YNi2Sb in #194 by HSE06 hybrid DFT => computed band gap 0.00 eV
Co6AgRu2Al6 in #69 by N12 => computed band gap 0.00 eV